First-principles data

Ni₂B (dinickel boride) (space group I4/mcm), under biaxial strain of +2% in the (001) plane, other dimensions fixed; rev-vdW-DF2; density of states within about 0.2 eV of the Fermi level 0.661 states/eV per atom
NbPt2 (space group Immm), +1.6% biaxial strain in the (001) plane, other dimensions held; HSE06 hybrid DFT; density of states within about 0.2 eV of the Fermi level 0.452 states/eV per atom; mean Fermi velocity 7.451 10⁵ m/s; energy relative to the unstrained cell 15.37 meV/atom; mean in-plane stress, positive in tension 9.397 GPa
Ta-Cu-Al compound TaCu₂Al₃ (space group P4mm); rSCAN; density of states within about 0.2 eV of the Fermi level 0.431 states/eV per atom
L12 Pt₃Sn, -1% isotropic strain within the (001) plane; r2SCAN meta-GGA; density of states within about 0.2 eV of the Fermi level 0.282 states/eV per atom; mean Fermi velocity 3.312 10⁵ m/s; energy relative to the unstrained cell 2.549 meV/atom; mean in-plane stress, positive in tension -2.601 GPa
Pt-In compound Pt₃In₄ (space group R3̄m), cell parameters taken from Rh₃In₄; HSE06 hybrid DFT; density of states within about 0.2 eV of the Fermi level 0.309 states/eV per atom
ordered PbSi₀.₂₅Ge₀.₇₅ (space group P3m1); optB88-vdW; density of states within about 0.2 eV of the Fermi level 0.219 states/eV per atom
Li2MgGa (space group Fm-3m); DFT-LDA; density of states within about 0.2 eV of the Fermi level 0.291 states/eV per atom; mean Fermi velocity 9.556 10⁵ m/s
FeCo3Pd2 (space group P2/m); r2SCAN meta-GGA; density of states within about 0.2 eV of the Fermi level 0.708 states/eV per atom; spin polarisation near the Fermi level -65.31 %; largest spin moment on one atom 3.049 μB
palladium silver oxide PdAgO₂ (space group Pmmm), -2% isotropic strain within the (001) plane; DFT-LDA; density of states within about 0.2 eV of the Fermi level 0.483 states/eV per atom; mean Fermi velocity 3.111 10⁵ m/s
MnP-type NiSi (space group Pnma); DFT-LDA; density of states within about 0.2 eV of the Fermi level 0.250 states/eV per atom
Sr₂Zn₂In₂Cd₃Ga (space group C2); DFT (PBEsol); density of states within about 0.2 eV of the Fermi level 0.433 states/eV per atom
titanium gallium boride TiGaB (space group P6̄m2); optB88-vdW; density of states within about 0.2 eV of the Fermi level 0.174 states/eV per atom; mean Fermi velocity 2.897 10⁵ m/s